Calculated properties

r2SCAN meta-GGA run on BaAgCu2F8 in #82 finished: net magnetization = 0.08 μB per atom
r2SCAN meta-GGA run on V5Mo2Cr in #55 finished: net magnetization = 0.00 μB per atom
r2SCAN+rVV10 run on Ba2InTiS5 in #36 finished: net magnetization = 0.00 μB per atom
r2SCAN+U run on Mg4Mn9O13 in R3m finished: net magnetization = 0.00 μB per atom
r2SCAN+rVV10 run on KGaPaCl6 in #163 finished: net magnetization = 0.11 μB per atom
r2SCAN+U run on HgV2(P2O7)2 in P-1 finished: net magnetization = 0.19 μB per atom
r2SCAN meta-GGA run on MnRh4In3 in #123 finished: net magnetization = 0.59 μB per atom
r2SCAN+rVV10 run on KAuPuS3 in #63 finished: net magnetization = 0.00 μB per atom
r2SCAN meta-GGA run on Cr2Ni6Pt in #12 finished: net magnetization = 0.00 μB per atom
r2SCAN+rVV10 run on RbNa2PuI6 in #146 finished: net magnetization = 0.50 μB per atom
r2SCAN meta-GGA run on Rb2TeF7 in #15 finished: net magnetization = 0.00 μB per atom
r2SCAN+U run on Rb2CuCl4·2H2O in #136 finished: net magnetization = 0.08 μB per atom
r2SCAN+U run on Cs2MoF7 in C2/c finished: net magnetization = 0.10 μB per atom
r2SCAN meta-GGA run on Ti6IrAl in #38 finished: net magnetization = 0.00 μB per atom
r2SCAN meta-GGA run on LaFeSn2 in #2 finished: net magnetization = 0.00 μB per atom
r2SCAN meta-GGA run on MgNi2RhN in #123 finished: net magnetization = 0.00 μB per atom